## In2S2BrI in Pmm2
rVV10 results
remark: without LO-TO splitting
highest Γ-point phonon frequency: 296 1/cm

## orthorhombic H2HgNCl in Pmma, orthorhombic, -1% strain applied along the [010] axis
MACE-MPA-0+D3(BJ) (machine-learned potential) results
remark: without LO-TO splitting
highest Γ-point phonon frequency: 3233 1/cm

## orthorhombic AgPt2Cu in Pmmm, orthorhombic
HSE06 results
remark: without LO-TO splitting
highest Γ-point phonon frequency: 196 1/cm

## cubic HfTa2O7 in Pa-3, cubic
PET-OMAD-S+D3(BJ) (machine-learned potential) results
remark: without LO-TO splitting
highest Γ-point phonon frequency: 1010 1/cm

## B2NP in P3m1, +3% biaxial strain in the (10-10) plane
HSE06 results
remark: without LO-TO splitting
highest Γ-point phonon frequency: 939 1/cm

## W2Mo3C5 in P-6m2
PBEsol results
remark: without LO-TO splitting
highest Γ-point phonon frequency: 739 1/cm

## tetragonal PdCo8 in I4/mmm, tetragonal
r²SCAN results
remark: without LO-TO splitting
highest Γ-point phonon frequency: 273 1/cm

## MgCdZn2Se2S2 in C2, -2.25% biaxial strain in the (001) plane
PBEsol results
remark: without LO-TO splitting
highest Γ-point phonon frequency: 368 1/cm

## Tl3TeBr in C2/m, +3% biaxial strain in the (100) plane, other dimensions held
r²SCAN results
remark: without LO-TO splitting
highest Γ-point phonon frequency: 95 1/cm

## tetragonal CaYPt2 in P4/mmm, tetragonal, -0.75% strain applied along the [001] axis
HSE06 results
remark: without LO-TO splitting
highest Γ-point phonon frequency: 233 1/cm

## orthorhombic Ag4Zn2Ge in Cmmm, orthorhombic
PET-OMat-S (machine-learned potential) results
remark: without LO-TO splitting
highest Γ-point phonon frequency: 185 1/cm

## rhombohedral Ba4CaS5 in R-3m, rhombohedral
PBEsol results
remark: without LO-TO splitting
highest Γ-point phonon frequency: 271 1/cm

## monoclinic HgZnSe2 in Cm, monoclinic, under an applied pressure of 1 GPa
Stillinger-Weber (force field) results
remark: without LO-TO splitting
highest Γ-point phonon frequency: 323 1/cm

## orthorhombic In3AlP3Sb in Pmm2, orthorhombic
PBEsol results
remark: without LO-TO splitting
highest Γ-point phonon frequency: 391 1/cm

## cubic Zr2MoAu in Fm-3m, cubic
r²SCAN results
remark: without LO-TO splitting
highest Γ-point phonon frequency: 189 1/cm

## tetragonal MgCd2HgTe4 in P-42m, tetragonal
HISS results
remark: without LO-TO splitting
highest Γ-point phonon frequency: 249 1/cm